First-principles data

tetragonal CdMgTeSe (#123) (m/n superlattice, m = 3, n = 3) was studied in GGA-PBEsol, where its atomic volume equals 24.1 Å^3/atom.
Within r²SCAN, La2NiPtCu4 (Pc) (2 + 2 superlattice) is found to have an atomic volume of 18.8 Å^3/atom.
Within GGA-PBEsol, tetragonal Zn2Rh2Ir2TiTa (#115) (m/n superlattice, m = 1, n = 1) (remark: doubtful: the average over energy may be far from the value at the Fermi level itself, and can even change the other way) is found to have a DOS within ~0.4 eV of E_F of 0.301 states/eV per atom.
monoclinic Al2NiCoTi (#7) (m/n superlattice, m = 2, n = 2) was studied in optPBE-vdW, where its total magnetic moment per atom equals 0.08 μB per atom.